Calculated properties

A hydroxyl's O at interstitial H (charge +1) in amorphous InGaZnO4 of low density (4.75 g/cm³) was studied in LAK on r2SCAN geometries (remark: such values missed their lab check; a learned potential made the glass; some sites aren't minima in HSE06; some sites include a lasting rearrangement of the glass), where its mean abs(C_Q) of ¹⁷O over 4 sites coordinated by 1 In, 1 Ga and 1 Zn equals 5.99 MHz.